[DFT-r2SCAN] BiPd₆As₂ (space group P-62m, #189): volume = 16.7 Å³/atom
[r2SCAN+rVV10] ordered In₀.₅Al₀.₅GeSe (space group R3m, #160): volume = 25.6 Å³/atom
[r2SCAN+D4] AuGe₁₆F₃₁ (space group P1, #1): volume = 16.1 Å³/atom
[DFT-r2SCAN] W₁₁TaTi₈N₂₀ (space group P4mm, #99): volume = 10.8 Å³/atom
[r2SCAN+rVV10] IrP3O9 (space group P-6c2): volume = 13.4 Å³/atom
[r2SCAN+rVV10] MoZnHg₇Mg₇Se₈S₈ (space group Pm, #6): volume = 25.3 Å³/atom
[DFT-r2SCAN] Al₃CoZr₂ (space group R-3m, #166): volume = 16.7 Å³/atom
[DFT-r2SCAN] Hf₄Tl₂N₃ (space group P-3m1, #164): volume = 15.8 Å³/atom
[r2SCAN+rVV10] NbSiSe₃ (space group R-3, #148): volume = 23.1 Å³/atom
[DFT-r2SCAN] Zr₁₂Li₃O₈N₈ (space group P2/m, #10): volume = 11.9 Å³/atom
[DFT-r2SCAN] AlCd₃Ti₂ (space group Cmcm, #63): volume = 18.9 Å³/atom
[DFT-r2SCAN] HfIn₇Ge₇BO₂₈ (space group P1, #1): volume = 12.6 Å³/atom